individual Ru ad-atom on Ru(0001) whose topmost layer has one in four atoms replaced by Sn by r2SCAN+rVV10 (remark: this method missed its lab check on metal adatoms; functionals disagree on its spin; the slab's magnetism may be an artefact; the added element's arrangement is assumed) -> E_ads (vs. isolated atom, negative = bound) -4.625 eV
single adatom of Co on Mo(110) with one quarter of its top-layer sites taken by Ni by DFT-PBEsol (remark: the same calculation in r2SCAN+rVV10 missed its lab check on metal adatoms; the added element's arrangement is assumed) -> E_ads (vs. isolated atom, negative = bound) -5.229 eV
single Cu adatom on bare wurtzite ZnO(10-10) by DFT-PBEsol (remark: the same calculation in r2SCAN+rVV10 missed its lab check on metal adatoms) -> E_ads (vs. isolated atom, negative = bound) -1.933 eV
single adatom of Cu on Ta(110) with one quarter of its top-layer sites taken by Zr by RPBE (remark: the same calculation in r2SCAN+rVV10 missed its lab check on metal adatoms; the added element's arrangement is assumed) -> E_ads (vs. isolated atom, negative = bound) -3.371 eV
a single W adatom on W(110) with Ta in a quarter of its top layer by RPBE (remark: the same calculation in r2SCAN+rVV10 missed its lab check on metal adatoms; the added element's arrangement is assumed) -> E_ads (vs. isolated atom, negative = bound) -6.515 eV
single Ru adatom on bare CoSi2(111), ending in a Si-Co-Si trilayer by rev-vdW-DF2 (remark: the same calculation in r2SCAN+rVV10 missed its lab check on metal adatoms; functionals disagree on its spin) -> E_ads (vs. isolated atom, negative = bound) -7.139 eV
single molybdenum adatom on the (111) surface of copper with quarter-monolayer sulfur coverage by DFT-PBEsol (remark: the same calculation in r2SCAN+rVV10 missed its lab check on metal adatoms; the added element's arrangement is assumed) -> E_ads (vs. isolated atom, negative = bound) -6.124 eV
single Ru atom adsorbed on monolayer WSe2 by DFT-PBEsol (remark: the same calculation in r2SCAN+rVV10 missed its lab check on metal adatoms) -> E_ads (vs. isolated atom, negative = bound) -3.075 eV
lone W adatom on the bare (010) face of NiSi (space group No. 62 in the Pnma setting, b shortest) by r2SCAN+rVV10 (remark: this method missed its lab check on metal adatoms; the thin slab distorts; the surface is metastable, as it has a lower form) -> E_ads (vs. isolated atom, negative = bound) -6.832 eV
a single Co adatom on Ir(111) by DFT-PBEsol (remark: the same calculation in r2SCAN+rVV10 missed its lab check on metal adatoms) -> E_ads (vs. isolated atom, negative = bound) -4.646 eV
Co adatom on Nb(110) by r2SCAN+rVV10 (remark: this method missed its lab check on metal adatoms; functionals disagree on its spin) -> E_ads (vs. isolated atom, negative = bound) -4.100 eV
a single Ga adatom on bare Si(100), with buckled dimers (p(2×2)) by DFT-PBEsol (remark: the same calculation in r2SCAN+rVV10 missed its lab check on metal adatoms) -> E_ads (vs. isolated atom, negative = bound) -3.111 eV
single W adatom on clean GaN(10-10) by rev-vdW-DF2 (remark: the same calculation in r2SCAN+rVV10 missed its lab check on metal adatoms; the adatom is metastable, as it's lower once it enters or rearranges the surface; functionals disagree on its spin) -> E_ads (vs. isolated atom, negative = bound) -4.961 eV
a single Al adatom on TiN(111), with a full layer of O in the places of the next N by r2SCAN+rVV10 (remark: this method missed its lab check on metal adatoms; an idealized termination) -> E_ads (vs. isolated atom, negative = bound) -3.733 eV
a single Co adatom on Co(0001) with a quarter monolayer of I by RPBE (remark: the same calculation in r2SCAN+rVV10 missed its lab check on metal adatoms; the added element's arrangement is assumed) -> E_ads (vs. isolated atom, negative = bound) -3.304 eV
single Cu adatom on clean InAs(110) by r2SCAN+rVV10 (remark: this method missed its lab check on metal adatoms; the adatom is metastable, as it's lower once it enters or rearranges the surface) -> E_ads (vs. isolated atom, negative = bound) -2.499 eV
single Rh adatom on clean TaC(100) by r2SCAN+rVV10 (remark: this method missed its lab check on metal adatoms) -> E_ads (vs. isolated atom, negative = bound) -4.727 eV
a single Rh adatom on diamond(111), with one H on each top C atom by r2SCAN+rVV10 (remark: this method missed its lab check on metal adatoms; it has partly or wholly broken a bond of the surface) -> E_ads (vs. isolated atom, negative = bound) -1.543 eV
Ag adatom on Ti(0001) by r2SCAN+rVV10 (remark: this method missed its lab check on metal adatoms) -> E_ads (vs. isolated atom, negative = bound) -3.019 eV
single Ir adatom on clean AlN(10-10) by DFT-PBEsol (remark: the same calculation in r2SCAN+rVV10 missed its lab check on metal adatoms) -> E_ads (vs. isolated atom, negative = bound) -4.518 eV
single Mo adatom on clean MgO(100) by r2SCAN+rVV10 (remark: this method missed its lab check on metal adatoms) -> E_ads (vs. isolated atom, negative = bound) -0.637 eV
single Cu adatom on monolayer MoS2 under 3% of biaxial tension by rev-vdW-DF2 (remark: the same calculation in r2SCAN+rVV10 missed its lab check on metal adatoms) -> E_ads (vs. isolated atom, negative = bound) -1.544 eV
W adatom on Pd(111) by r2SCAN+rVV10 (remark: this method missed its lab check on metal adatoms; the slab's magnetism may be an artefact) -> E_ads (vs. isolated atom, negative = bound) -5.214 eV
single Al adatom on Al(111) under 3% biaxial compressive strain by RPBE (remark: the same calculation in r2SCAN+rVV10 missed its lab check on metal adatoms) -> E_ads (vs. isolated atom, negative = bound) -2.240 eV